Relaxed structures from a DFT study of the reaction SiH2I2* → SiH2I* + I* on Ni-terminated δ-Ni2Si(100) (axes b < a < c) precovered with 5.7 CO per nm²

They can include metastable forms and reference structures, such as a clean host or a free molecule. Learned potentials proposed many of the starting structures, and made any amorphous part.

A slab (C6Ni48O6Si24), relaxed in rev-vdW-DF2 with the first 32 atoms held:
84
Lattice="10.2355 0 0 -0.551 10.2207 0 0 0 25" pbc="T T F"
Ni 0.311 1.679 6
Ni 7.85 4.234 6
Ni 5.154 6.789 6
Ni 2.457 9.344 6
Ni 4.737 0.949 6.646
Ni 2.041 3.504 6.646
Ni 9.58 6.059 6.646
Ni 6.883 8.614 6.646
Si 9.008 0.055 6.872
Si 6.311 2.61 6.872
Si 3.615 5.165 6.872
Si 0.918 7.72 6.872
Si 2.542 1.332 7.232
Si -0.155 3.887 7.232
Si 7.384 6.443 7.232
Si 4.687 8.998 7.232
Ni 8.507 2.226 7.459
Ni 5.81 4.782 7.459
Ni 3.114 7.337 7.459
Ni 0.417 9.892 7.459
Ni 6.777 0.401 8.104
Ni 4.081 2.956 8.104
Ni 1.384 5.511 8.104
Ni 8.923 8.067 8.104
Ni 0.762 2.154 8.508
Ni 8.3 4.709 8.508
Ni 5.604 7.264 8.508
Ni 2.907 9.819 8.508
Ni 9.268 0.329 9.154
Ni 6.571 2.884 9.154
Ni 3.874 5.439 9.154
Ni 1.178 7.994 9.154
Si 5.006 1.23 9.301
Si 2.307 3.788 9.301
Si 9.84 6.344 9.32
Si 7.153 8.89 9.32
Si 8.747 2.491 9.734
Si 6.043 5.027 9.745
Si 3.365 7.591 9.734
Si 0.649 10.136 9.795
Ni 2.788 1.593 9.893
Ni 0.096 4.159 9.895
Ni 7.607 6.678 9.907
Ni 4.945 9.263 9.895
Ni 9.328 8.494 10.515
Ni 7.288 0.895 10.677
Ni 4.551 3.453 10.664
Ni 1.85 6.048 10.678
Ni 0.234 1.694 11.079
Ni 7.777 4.165 11.08
Ni 5.089 6.711 11.081
Ni 2.477 9.267 11.081
Ni 4.687 0.896 11.497
Ni 1.99 3.452 11.497
Ni 9.516 5.994 11.529
Ni 6.82 8.548 11.529
Si 6.217 2.501 12.143
Si 3.512 5.065 12.143
Si 2.472 1.26 12.173
Si 10.01 3.833 12.163
Si 7.333 6.389 12.209
Si 0.82 7.618 12.21
Si 4.637 8.925 12.163
Ni 0.356 9.828 12.218
Si 8.361 10.171 12.209
Ni 8.463 2.199 12.632
Ni 5.764 4.732 12.596
Ni 3.089 7.291 12.633
Ni 8.852 7.992 12.859
Ni 6.661 0.288 13.002
Ni 3.967 2.837 12.986
Ni 1.276 5.39 13.002
C 5.956 4.917 14.346
C 8.651 2.424 14.378
C 3.322 7.475 14.379
C 6.377 0.14 14.744
C 3.742 2.61 14.728
C 1.131 5.111 14.745
O 8.756 2.57 15.515
O 6.075 5.026 15.485
O 3.479 7.573 15.514
O 6.176 0.041 15.872
O 3.584 2.453 15.856
O 1.033 4.916 15.874
